crystal & space group & case & theory & remark & highest zone-center phonon frequency [cm-1] \\
\hline
monoclinic Sr$_{3}$CoO$_{6}$ & C2/m & at the lattice parameters of Ba$_{3}$CoO$_{6}$ & r2SCAN meta-GGA & without LO-TO splitting & 608 \\
monoclinic ordered FrTlI$_{1.5}$Br$_{0.5}$ & Pm & [001] axis strained uniaxially by -1% & HSE06 hybrid DFT & without LO-TO splitting & 69 \\
orthorhombic NiCoAl & Cmcm & - & DFT (PBEsol) & without LO-TO splitting & 365 \\
trigonal In$_{5}$AlP$_{4}$As$_{2}$ & P3m1 & - & r2SCAN meta-GGA & without LO-TO splitting & 435 \\
monoclinic Pb$_{5}$SnS$_{2}$Te$_{4}$ & Pm & (100)-plane biaxial strain: -3.6%, cell clamped out of plane & r2SCAN meta-GGA & without LO-TO splitting & 195 \\
rhombohedral La$_{2}$Rh$_{3}$Ge & R$\bar{3}$m & (0001) in-plane biaxial strain of -1.5% & r2SCAN meta-GGA & without LO-TO splitting & 252 \\
RbSe3Br & R3m & - & DFT-LDA & without LO-TO splitting & 290 \\
AgAuIn2Se4 & I-4 & - & DFT (PBEsol) & without LO-TO splitting & 202 \\
monoclinic InGa$_{3}$NSb$_{3}$ & Cm & - & MACE-MPA-0 (machine-learned potential) & without LO-TO splitting & 575 \\
orthorhombic Rb$_{2}$TlSbO$_{4}$ & Imm2 & at the lattice parameters of Rb$_{2}$TlPO$_{4}$ & r²SCAN+D3(BJ)-ATM & without LO-TO splitting & 806 \\
BiAsSe3 & R3m & at 1 GPa & MACE-MPA-0+D3(BJ) (machine-learned potential) & without LO-TO splitting & 230 \\
trigonal Sn$_{2}$ZrS$_{4}$Se$_{2}$ & P3m1 & - & rVV10 & without LO-TO splitting & 320 \\